Relaxed structures from a DFT study of the aqueous equilibrium [Zr(C5H7O2)(OH)(H2O)4]²⁺ + C5H8O2 ⇌ [Zr(C5H7O2)2(H2O)4]²⁺ + H2O; ligand, in any protonation state: acetylacetonate

They can include metastable forms and fragments. Learned potentials proposed many of the starting structures.

A dissolved species (10 C, 22 H, 8 O and 1 Zr atoms, charge +2, singlet), relaxed in B3LYP-D4 in a continuum of water:
41
pbc="F F F"
Zr 1.098 0.363 -0.563
C 1.457 -3.598 1.451
C 0.967 -2.191 1.308
O 1.542 -1.482 0.399
C -0.042 -1.686 2.138
C -0.424 -0.336 2.128
C -1.397 0.201 3.131
O 0.04 0.516 1.284
H 1.308 -4.128 0.495
H 2.541 -3.586 1.648
H 0.941 -4.138 2.254
H -0.477 -2.343 2.889
H -0.926 1.029 3.686
H -2.263 0.622 2.595
H -1.736 -0.569 3.834
C -2.15 3.369 -1.123
C -1.581 1.986 -1.042
O -0.296 1.905 -1.025
C -2.414 0.86 -1.011
C -1.919 -0.451 -1.071
C -2.843 -1.625 -1.175
O -0.662 -0.726 -1.06
H -3.246 3.365 -1.147
H -1.799 3.952 -0.256
H -1.761 3.867 -2.026
H -3.492 1.009 -1.034
H -2.67 -2.289 -0.312
H -2.598 -2.2 -2.082
H -3.897 -1.322 -1.202
O 1.515 -0.928 -2.419
O 2.032 2.039 0.695
O 3.406 0.021 -0.629
O 2.004 1.747 -2.176
H 1.021 -1.764 -2.459
H 2.444 -1.143 -2.608
H 2.505 2.758 0.243
H 1.427 2.458 1.33
H 3.682 -0.737 -0.087
H 4.011 0.75 -0.414
H 2.947 1.753 -2.407
H 1.703 2.67 -2.179

A dissolved species (10 C, 20 H, 7 O and 1 Zr atoms, charge +2, singlet), relaxed in B3LYP-D4 in a continuum of water:
38
pbc="F F F"
Zr 0.36 -0.117 -0.786
C 2.741 2.685 1.75
C 1.589 2.284 0.884
O 1.646 1.099 0.382
C 0.521 3.163 0.643
C -0.55 2.848 -0.199
C -1.652 3.823 -0.462
O -0.652 1.708 -0.802
H 3.672 2.614 1.163
H 2.83 1.97 2.584
H 2.629 3.703 2.143
H 0.541 4.145 1.111
H -1.499 4.771 0.068
H -2.61 3.374 -0.152
H -1.718 4.009 -1.546
C -1.979 -1.332 2.771
C -1.385 -1.533 1.414
O -0.826 -0.492 0.884
C -1.449 -2.769 0.764
C -0.949 -2.988 -0.531
C -1.111 -4.308 -1.213
O -0.342 -2.071 -1.202
H -1.186 -0.999 3.462
H -2.724 -0.521 2.722
H -2.448 -2.245 3.157
H -1.95 -3.593 1.268
H -0.115 -4.698 -1.482
H -1.637 -5.037 -0.585
H -1.665 -4.16 -2.155
O -0.642 0.013 -2.794
O 2.093 -0.014 -2.222
O 1.844 -1.484 0.264
H -0.612 0.849 -3.289
H -0.533 -0.709 -3.436
H 2.033 -0.388 -3.117
H 3.002 -0.16 -1.909
H 2.678 -1.089 0.568
H 2.055 -2.352 -0.119

A dissolved species (10 C, 22 H, 8 O and 1 Zr atoms, charge +2, singlet), relaxed in B3LYP-D4 in a continuum of water:
41
pbc="F F F"
Zr 0.315 1.154 -0.463
C -1.726 -1.28 2.673
C -1.625 -0.58 1.353
O -0.614 0.2 1.208
C -2.596 -0.766 0.357
C -2.604 -0.031 -0.835
C -3.737 -0.141 -1.807
O -1.663 0.788 -1.155
H -0.827 -1.903 2.812
H -2.623 -1.907 2.742
H -1.731 -0.532 3.482
H -3.428 -1.437 0.561
H -3.342 -0.458 -2.786
H -4.189 0.854 -1.948
H -4.504 -0.849 -1.471
C 3.52 -0.558 2.121
C 2.449 -0.607 1.075
O 2.013 0.531 0.662
C 1.981 -1.829 0.574
C 1.08 -1.915 -0.498
C 0.711 -3.237 -1.096
O 0.536 -0.883 -1.039
H 4.374 0.023 1.737
H 3.134 -0.023 3.004
H 3.858 -1.56 2.415
H 2.405 -2.75 0.97
H -0.38 -3.372 -1.011
H 1.226 -4.072 -0.607
H 0.953 -3.229 -2.171
O 2.082 2.585 -0.891
O 0.748 1.058 -2.715
O 0.131 2.665 1.248
O -0.523 3.114 -1.413
H -0.383 3.969 -0.973
H 0.124 2.28 2.14
H 2.718 2.719 -0.169
H 0.452 1.808 -3.258
H 1.976 3.44 -1.339
H 0.449 0.25 -3.164
H 0.735 3.426 1.274
H -1.476 3.053 -1.599

A dissolved species (10 C, 22 H, 8 O and 1 Zr atoms, charge +2, singlet), relaxed in B3LYP-D4 in a continuum of water:
41
pbc="F F F"
Zr 0.288 1.172 -0.469
C -1.797 -1.125 2.725
C -1.668 -0.504 1.369
O -0.666 0.29 1.209
C -2.6 -0.767 0.357
C -2.588 -0.098 -0.876
C -3.682 -0.3 -1.877
O -1.664 0.733 -1.208
H -0.881 -1.699 2.942
H -2.672 -1.782 2.798
H -1.867 -0.327 3.482
H -3.422 -1.447 0.572
H -4.15 0.672 -2.103
H -4.445 -1.003 -1.521
H -3.243 -0.674 -2.817
C 3.503 -0.53 2.118
C 2.426 -0.587 1.08
O 1.994 0.548 0.652
C 1.945 -1.812 0.598
C 1.052 -1.899 -0.478
C 0.671 -3.222 -1.067
O 0.525 -0.865 -1.033
H 4.364 0.028 1.716
H 3.132 0.032 2.991
H 3.827 -1.529 2.433
H 2.359 -2.732 1.008
H -0.422 -3.344 -0.987
H 1.173 -4.059 -0.566
H 0.92 -3.227 -2.14
O 2.071 2.537 -1.006
O 0.546 1.215 -2.756
O 0.237 2.715 1.234
O -0.557 3.209 -1.239
H -1.06 3.726 -0.588
H 0.154 2.327 2.121
H 2.811 2.54 -0.376
H 0.213 0.434 -3.229
H 1.891 3.461 -1.244
H 1.45 1.367 -3.079
H 0.949 3.376 1.283
H -1.116 3.151 -2.031

A dissolved species with 12 outer waters (10 C, 46 H, 20 O and 1 Zr atoms, charge +2, singlet), relaxed in B3LYP-D4 in a continuum of water:
77
pbc="F F F"
Zr 0.008 -0.205 -0.084
C -1.808 -3.263 2.592
C -1.71 -2.447 1.34
O -0.939 -1.421 1.397
C -2.447 -2.783 0.194
C -2.57 -1.915 -0.897
C -3.504 -2.225 -2.026
O -1.941 -0.789 -0.972
H -0.8 -3.6 2.883
H -2.47 -4.13 2.472
H -2.184 -2.622 3.406
H -3.05 -3.689 0.208
H -4.25 -1.418 -2.112
H -4.015 -3.185 -1.89
H -2.932 -2.237 -2.968
C 3.267 -2.371 2.165
C 2.231 -2.21 1.093
O 1.69 -1.057 0.997
C 1.907 -3.283 0.243
C 1.035 -3.136 -0.839
C 0.784 -4.261 -1.796
O 0.415 -2.038 -1.094
H 4.038 -1.594 2.045
H 2.795 -2.208 3.147
H 3.734 -3.364 2.145
H 2.407 -4.238 0.389
H -0.295 -4.485 -1.809
H 1.345 -5.166 -1.53
H 1.061 -3.94 -2.813
O 1.79 1.097 -0.403
O 0.086 0.347 -2.306
O 0.119 0.981 1.883
O -1.1 1.736 -0.354
H -1.438 2.341 0.355
H -0.746 1.03 2.382
H 2.434 1.239 0.355
H -0.557 -0.152 -2.833
H 1.616 1.999 -0.796
H 0.936 0.372 -2.831
H 0.417 1.92 1.761
H -1.716 1.816 -1.118
O 2.36 0.502 -3.693
H 2.367 0.078 -4.565
H 2.964 -0.032 -3.116
O -4.268 2.918 -0.123
H -3.907 2.549 -0.955
H -3.498 3.323 0.32
O 3.723 -0.669 -1.681
H 3.533 -1.607 -1.521
H 3.083 -0.187 -1.122
O -3.023 1.472 -2.251
H -2.833 1.593 -3.193
H -2.795 0.54 -2.045
O 2.211 0.635 3.729
H 2.063 1.323 4.396
H 1.396 0.636 3.18
O -3.897 0.452 1.131
H -4.141 1.322 0.735
H -3.224 0.108 0.52
O -2.241 1.266 3.089
H -2.92 0.888 2.466
H -2.452 0.938 3.975
O 1.385 3.565 -1.31
H 0.494 3.623 -1.688
H 2.005 3.545 -2.088
O 0.836 3.605 1.492
H 1.498 4.021 2.065
H 1.162 3.72 0.575
O -1.944 3.541 1.504
H -1.008 3.82 1.603
H -2.101 2.929 2.254
O 3.096 3.159 -3.355
H 2.97 3.657 -4.177
H 2.862 2.226 -3.576
O 3.592 1.466 1.5
H 3.185 1.222 2.368
H 3.822 2.403 1.581

A dissolved species with 12 outer waters (10 C, 46 H, 20 O and 1 Zr atoms, charge +2, singlet), relaxed in B3LYP-D4 in a continuum of water:
77
pbc="F F F"
Zr -0.15 -0.542 0.519
C -2.795 -2.724 3.445
C -2.455 -2.092 2.128
O -1.396 -1.355 2.112
C -3.271 -2.293 1.01
C -3.074 -1.622 -0.21
C -4.054 -1.771 -1.335
O -2.078 -0.851 -0.428
H -1.936 -3.322 3.79
H -3.687 -3.359 3.382
H -2.963 -1.933 4.194
H -4.15 -2.926 1.118
H -4.372 -0.773 -1.678
H -4.931 -2.364 -1.05
H -3.545 -2.257 -2.185
C 2.615 -2.662 3.358
C 1.6 -2.587 2.256
O 1.342 -1.413 1.81
C 1.007 -3.748 1.74
C 0.194 -3.726 0.596
C -0.308 -5.001 -0.015
O -0.146 -2.645 -0.002
H 3.569 -2.246 2.995
H 2.285 -2.03 4.197
H 2.775 -3.689 3.708
H 1.27 -4.71 2.176
H -1.41 -4.978 -0.032
H 0.032 -5.888 0.534
H 0.032 -5.061 -1.061
O 1.824 0.497 0.139
O 0.311 -0.637 -1.675
O -0.069 0.937 2.254
O -0.841 1.457 -0.191
H -0.949 2.305 0.331
H 0.007 0.539 3.159
H 2.436 0.548 0.919
H -0.439 -0.797 -2.3
H 1.796 1.416 -0.227
H 0.889 0.032 -2.134
H 0.547 1.701 2.212
H -1.333 1.555 -1.044
O -1.086 3.748 1.11
H -0.223 3.735 1.567
H -0.978 4.411 0.384
O 4.129 2.022 -2.203
H 4.694 1.407 -1.709
H 4.732 2.503 -2.792
O -1.507 -0.662 -3.677
H -0.855 -0.575 -4.419
H -2.148 -1.342 -3.93
O 0.529 -0.134 -5.389
H 1.076 0.28 -4.681
H 1.044 -0.896 -5.697
O 0.127 3.414 -2.819
H -0.709 2.881 -2.841
H 0.175 3.874 -3.671
O -0.803 5.406 -1.054
H -0.122 6.088 -0.949
H -0.426 4.765 -1.698
O 1.68 1.087 -3.199
H 1.179 1.928 -3.109
H 2.598 1.315 -2.933
O -2.02 1.774 -2.603
H -1.96 0.896 -3.058
H -2.943 2.061 -2.672
O 2.061 3.105 -0.68
H 1.381 3.318 -1.348
H 2.872 2.897 -1.192
O 3.426 0.994 2.267
H 3.19 0.401 2.996
H 2.883 1.801 2.406
O 1.641 3.153 2.027
H 1.891 3.957 2.507
H 1.878 3.296 1.08
O -0.139 -0.553 4.493
H -0.804 -0.256 5.133
H -0.639 -1.086 3.839
